Simulation summary

Sc2Ti2Sn2N (space group I4/mmm) was studied in r2SCAN+rVV10, where its DOS within ~0.2 eV of EF equals 0.726 states/eV per atom.
A Zn dopant on a Pt site (Zn(Pt)) (7-fold site) in Nb4Pt5Sn5 (space group P1) (1 in 10) was studied in HSE06 (remark: doubtful: the moment doesn't fit the electron count, so bands are partly filled on this k-mesh), where its computed widest gap in the density of states around EF equals 0.581 eV, its computed gap between the highest occupied and lowest unoccupied levels equals 0.000 eV, its total magnetic moment per cell equals 1 μB and its largest atomic spin magnetic moment equals 0.542 μB.
Within HSE06, antiperovskite Cr3GaN is found to have a DOS within ~0.4 eV of EF of 0.589 states/eV per atom.
Within GW (G₀W₀@PBEsol), ZnInPSe (space group R3m) is found to have a computed bandgap energy of 1.52 eV.
Within PBEsol, a Re dopant on a Zn site (Re(Zn)) in cubic ZnO2 (1 in 8) is found to have a unit cell dimension a of 4.919 angstrom, an average bond length at the dopant site (6 nearest neighbors) of 1.879 angstrom and a volume change per atom of 3.011 %.
Within HSE06, the (110) facet of ordered W0.5Mo0.5Pt2 (space group P4/mmm) (3.9 Å film) is found to have a DOS within ~0.2 eV of EF of 0.702 states/eV per atom.
A (001) film of V2W5 (about 14 Å thick ({310} on the underlying cubic axes), with Ta for the outermost W) was studied in PBEsol, where its mean nearest-neighbour (NN) spacing equals 2.642 angstrom, its thickness t measured between outermost atomic centres equals 12.62 angstrom and its distance from a substituted site to the nearest host atom in the film equals 2.594 angstrom.
The (111) facet of Sr2Rh (space group Fm-3m) (8.3 Å film) was studied in r2SCAN+D3(BJ), where its computed bandgap energy equals 0.00 eV.
Within r²SCAN, a Hf dopant on a Zr site (Hf(Zr)) in ZrIr5P (space group P4/mmm) (1 in 4) is found to have a substitutional energy of -0.17 eV.
A Sn dopant on an As site (Sn(As)) in GaAs (space group P42/mnm) (1 in 16) was studied in r²SCAN, where its unit cell dimension a equals 6.945 angstrom, its c-axis length equals 4.046 angstrom, its average bond length at the dopant site (4 nearest neighbors) equals 2.581 angstrom and its volume change per atom equals 1.615 %.
The (100) facet of MgPt5Pd2 (space group I4/mmm) (3.9 Å film) was studied in r²SCAN, where its mean nearest-neighbour (NN) spacing equals 2.658 angstrom, its distance between the top and bottom atomic planes of the slab equals 2.769 angstrom and its shortest interatomic distance d_min equals 2.630 angstrom.
The (110) facet of WCo2Al (space group P4/mmm) (5.7 Å film) was studied in SOGGA, where its E_vac − EF equals 4.74 eV.
Within r²SCAN, CuHg2InSe4 (space group Cm) is found to have a unit cell dimension a of 15.75 angstrom, a lattice constant b of 4.228 angstrom and a c-axis length of 7.298 angstrom.
The (100) facet of Hf2Zr3Rh3 (space group Immm) (6.8 Å film) was studied in HSE06 (remark: doubtful: it includes the strain energy of another functional's geometry), where its γ_surf equals 2.10 J m-2.
Within r²SCAN, Sn substituting for Ga (site 2 of 3) in InGa5Sb6 (space group P2) (1 in 10) is found to have a unit cell dimension a of 6.277 angstrom, a lattice constant b of 6.287 angstrom, a c-axis length of 9.851 angstrom, an average bond length at the dopant site (4 nearest neighbors) of 2.847 angstrom and a volume change per atom of 3.222 %.
Within PBEsol, a neutral Se vacancy (V(Se)) (site 2 of 5) in CdZn5SSe5 (space group P3m1) (36-atom cell, from the pure elements) is found to have a defect formation energy of 3.53 eV.
The (100) facet of Zr3TaN2 (space group Cmcm) (11.4 Å film) was studied in r2SCAN+D3(BJ)-ATM, where its E_vac − EF equals 3.32 eV.
A S dopant on a N site (S(N)) in KCN (space group Pmmn) (1 in 8) was studied in PBEsol, where its computed widest gap in the density of states around EF equals 2.873 eV and its computed gap between the highest occupied and lowest unoccupied levels equals 0.164 eV.
Within EV93, the (110) facet of Pt3Ni (space group Pmmm) (4.4 Å film) (remark: doubtful) is found to have a spin polarization near the Fermi level of -44.65 %.
Neutral B at an interstitial site (B(i)) in BaPtCu (space group P-6m2) (24-atom cell) was studied in optB88-vdW, where its DOS within ~0.4 eV of EF equals 0.426 states/eV per atom.
Within PBEsol, La2GaTe (space group Cmcm) is found to have a DOS within ~0.2 eV of EF of 0.778 states/eV per atom, a G_VRH of 28.20 GPa, an E_VRH of 72.44 GPa, a Voigt-Reuss-Hill Poisson ratio ν_VRH of 0.284, a polycrystalline longitudinal sound velocity of 3.782 km/s and a S-wave velocity of the polycrystalline material of 2.076 km/s.
Within r²SCAN, the (100) facet of CaMgGa2Al (space group I-4m2) (10.6 Å film) is found to have a mean nearest-neighbour (NN) spacing of 2.699 angstrom, a distance between the top and bottom atomic planes of the slab of 9.038 angstrom and a shortest interatomic distance d_min of 2.444 angstrom.
Within PBEsol, AgCu2Sn4 (space group R-3m) is found to have a minimum optical phonon frequency ω_min at the Γ point (imaginary modes negative) of 57.38 1/cm.
Within WC, KNaTlPO4 (space group I-4) (remark: doubtful: it includes the strain energy of another functional's geometry) is found to have a ΔE_mix vs. I-42m Na2TlPO4 and I-42m K2TlPO4 of -4.248 meV atom⁻¹.